Simulation summary

Boltzmann equation in the hybrid HSE06 predicts that AsScTe [P4/nmm] (temperature: 300) (remark: without scattering by electrons; metallic, and in good metals electrons carry most of the heat; the lattice part leaves out scattering by electrons, so may be too high) has an orientation-averaged phonon thermal conductivity at room temperature calculated with the HSE06 hybrid functional of 3.6 W m⁻¹ K⁻¹, a HSE06 Boltzmann-transport lattice thermal conductivity κ$_l$ along the poorest-conducting direction at room temperature of 1.53 W m⁻¹ K⁻¹ and an anisotropy factor κ$_{lat}$(max)/κ$_{lat}$(min) at room temperature from the BTE with the HSE06 hybrid functional of 3.02.
Boltzmann equation in the hybrid HSE06 gives Mg$_4$O$_5$V [C2/m] (temperature: 300) (remark: without scattering by spins) an orientation-averaged phonon thermal conductivity at room temperature calculated with the HSE06 hybrid functional of 27.0 W m⁻¹ K⁻¹, a HSE06 Boltzmann-transport lattice thermal conductivity κ$_l$ along the poorest-conducting direction at room temperature of 20.38 W m⁻¹ K⁻¹ and an anisotropy factor κ$_{lat}$(max)/κ$_{lat}$(min) at room temperature from the BTE with the HSE06 hybrid functional of 1.64.
Boltzmann equation in the hybrid HSE06 predicts that CuHg$_2$InS$_4$ [I-42m] (temperature: 300) has an orientation-averaged phonon thermal conductivity at room temperature calculated with the HSE06 hybrid functional of 1.96 W m⁻¹ K⁻¹, a HSE06 Boltzmann-transport lattice thermal conductivity κ$_l$ along the poorest-conducting direction at room temperature of 1.55 W m⁻¹ K⁻¹, an anisotropy factor κ$_{lat}$(max)/κ$_{lat}$(min) at room temperature from the BTE with the HSE06 hybrid functional of 1.40, a HSE06-BTE average phonon linewidth normalized by frequency at room temperature of 4.03 % and a proportion of lattice thermal conductivity due to interband phonon tunnelling at room temperature (Boltzmann transport, HSE06) of 6.69 %.
Boltzmann equation in the hybrid HSE06 predicts that CaNiAs2O7 [P-1] (temperature: 300) (remark: without scattering by spins) has an orientation-averaged phonon thermal conductivity at room temperature calculated with the HSE06 hybrid functional of 1.76 W m⁻¹ K⁻¹, a HSE06 Boltzmann-transport lattice thermal conductivity κ$_l$ along the poorest-conducting direction at room temperature of 1.47 W m⁻¹ K⁻¹ and an anisotropy factor κ$_{lat}$(max)/κ$_{lat}$(min) at room temperature from the BTE with the HSE06 hybrid functional of 1.42.
Boltzmann equation in the hybrid HSE06 gives BaTi(PO4)2 [C2/c] (temperature: 300) an orientation-averaged phonon thermal conductivity at room temperature calculated with the HSE06 hybrid functional of 1.73 W m⁻¹ K⁻¹, a HSE06 Boltzmann-transport lattice thermal conductivity κ$_l$ along the poorest-conducting direction at room temperature of 1.08 W m⁻¹ K⁻¹, an anisotropy factor κ$_{lat}$(max)/κ$_{lat}$(min) at room temperature from the BTE with the HSE06 hybrid functional of 2.28, a HSE06-BTE average phonon linewidth normalized by frequency at room temperature of 3.87 % and a proportion of lattice thermal conductivity due to interband phonon tunnelling at room temperature (Boltzmann transport, HSE06) of 25.60 %.
Boltzmann equation in the hybrid HSE06 gives Ag$_2$CdS$_2$Se$_2$Sn [C2] (temperature: 300) an orientation-averaged phonon thermal conductivity at room temperature calculated with the HSE06 hybrid functional of 0.943 W m⁻¹ K⁻¹, a HSE06 Boltzmann-transport lattice thermal conductivity κ$_l$ along the poorest-conducting direction at room temperature of 0.81 W m⁻¹ K⁻¹, an anisotropy factor κ$_{lat}$(max)/κ$_{lat}$(min) at room temperature from the BTE with the HSE06 hybrid functional of 1.29, a mean relative phonon linewidth at room temperature (HSE06) of 5.1 % and a proportion of lattice thermal conductivity due to interband phonon tunnelling at room temperature (Boltzmann transport, HSE06) of 10.19 %.
Boltzmann equation in the hybrid HSE06 gives AgCdGaTe$_3$ [Cc] (temperature: 300) an orientation-averaged phonon thermal conductivity at room temperature calculated with the HSE06 hybrid functional of 2 W m⁻¹ K⁻¹, a HSE06 Boltzmann-transport lattice thermal conductivity κ$_l$ along the poorest-conducting direction at room temperature of 1.89 W m⁻¹ K⁻¹, an anisotropy factor κ$_{lat}$(max)/κ$_{lat}$(min) at room temperature from the BTE with the HSE06 hybrid functional of 1.10, a HSE06-BTE average phonon linewidth normalized by frequency at room temperature of 3.30 % and a proportion of lattice thermal conductivity due to interband phonon tunnelling at room temperature (Boltzmann transport, HSE06) of 5.00 %.
Boltzmann equation in the hybrid HSE06 gives MgO$_5$Zn$_4$ [Cmc2$_1$] (temperature: 300) an orientation-averaged phonon thermal conductivity at room temperature calculated with the HSE06 hybrid functional of 27.7 W m⁻¹ K⁻¹, a HSE06 Boltzmann-transport lattice thermal conductivity κ$_l$ along the poorest-conducting direction at room temperature of 23.73 W m⁻¹ K⁻¹, an anisotropy factor κ$_{lat}$(max)/κ$_{lat}$(min) at room temperature from the BTE with the HSE06 hybrid functional of 1.36, a HSE06-BTE average phonon linewidth normalized by frequency at room temperature of 0.89 % and a proportion of lattice thermal conductivity due to interband phonon tunnelling at room temperature (Boltzmann transport, HSE06) of 1.39 %.
Boltzmann equation in the hybrid HSE06 predicts that TiVO3 [R-3] (temperature: 300) (remark: without scattering by spins) has an orientation-averaged phonon thermal conductivity at room temperature calculated with the HSE06 hybrid functional of 14.08 W m⁻¹ K⁻¹, a HSE06 Boltzmann-transport lattice thermal conductivity κ$_l$ along the poorest-conducting direction at room temperature of 13.65 W m⁻¹ K⁻¹ and an anisotropy factor κ$_{lat}$(max)/κ$_{lat}$(min) at room temperature from the BTE with the HSE06 hybrid functional of 1.09.